First-principles data

| compound | space group | theory | B_0 [GPa] |
|---|---|---|---|
| ordered In₀.₅Al₀.₅P₀.₅As₀.₅ | P3m1, #156 | r²SCAN | 72 |
| SnThK₂Se₂S₂ | P2/m, #10 | GGA-PBEsol | 37 |
| Rb₂As₂Cl₃F₅ | P1, #1 | r²SCAN | 11 |
| NbTaZrSi₆ | P2, #3 | GGA-PBEsol | 175 |
| Ni₉Fe₂V | Immm, #71 | MACE-MPA-0 (machine-learned potential) | 209 |
| AlAgIrMg | F4̄3m, #216 | rev-vdW-DF2 | 137 |
| BeCaPH | P3m1, #156 | MACE-MPA-0 (machine-learned potential) | 68 |
| TiNbZn2 | P4/mmm | HSE06 | 134 |
| Sr₃Si₅ | P6̄2m, #189 | GGA-PBEsol | 49 |
| ordered Mg₀.₂Cd₀.₂Zn₀.₆Se | R3m, #160 | PET-MAD-S 1.6 (machine-learned potential) | 54 |
| Sn₂Rh₃Ba | P6/mmm, #191 | SevenNet-0 (machine-learned potential) | 93 |
| ordered CdGe₀.₅Si₀.₅As₀.₅P₁.₅ | P1, #1 | GGA-PBEsol | 74 |
| RuTaO4 | I41md | HSE06 | 258 |
| Ga₂IrRuSr | I4̄m2, #119 | GGA-PBEsol | 96 |
| AlAu₃Ag | Cm, #8 | PET-OMAD-S (machine-learned potential) | 134 |
| GaCdZnNaO₄ | I4̄, #82 | GGA-PBEsol | 95 |